{"formula": "hydroxylated α-cristobalite SiO2(101) (single silanols, 4.9 OH/nm²)", "case": "Si atom (in a molecule with no bond to the surface; bonded to 2 H and 2 N) of intact adsorbed SiH2(NHtBu)2, adsorbed at an areal density of 0.61/nm²", "xc": "HSE06 ΔSCF on r2SCAN+rVV10 geometries", "remark": "its lab check passed, but had no case like this", "BE(Si 2p3/2) relative to E_vac of the surface prior to adsorption (single-line experimental calibration) [eV]": 106.90, "Si 2p3/2 binding energy shift relative to the substrate peak [eV]": -1.79}
{"formula": "reaction cyclo[CCCHCHCHCH]* → CHCHCHCCCH* on Si-terminated hexagonal MoSi2(10-11)", "xc": "harmonic transition-state theory on rev-vdW-DF2", "remark": "this method missed its lab check on barriers", "log10 of the forward rate constant in s⁻¹ at 200 °C": -6.2, "log10 of the forward rate constant in s⁻¹ at 300 °C": -2.9, "log10 of the forward rate constant in s⁻¹ at 400 °C": -0.6, "base-10 logarithm of the reverse reaction rate constant in s⁻¹ at 300 °C": 2.9}
{"formula": "gas-phase dissociation PH(NMe2) → P(NMe2) + H", "xc": "CCSD(T)//ωB97X-D3(BJ)", "remark": "not checked against measurements; spin-contaminated", "bond dissociation energy at 0 K [eV]": 3.12}
{"formula": "Hf0.5Zr0.5O2, tetragonal, S.G. P42/nmc, 18.8% of cation sites occupied by Ce", "case": "fully relaxed, single Hf13Zr13Ce6O64 SQS", "xc": "r2SCAN+rVV10", "remark": "this method missed its lab check; the tetragonal cell is distorted, and is tetragonal only on average", "direction-averaged clamped-strain static permittivity": 33.1, "smallest principal component of the clamped static dielectric tensor": 26.2, "median principal value of the static relative permittivity tensor, constant strain": 31.6, "highest principal static k value at fixed strain": 41.5}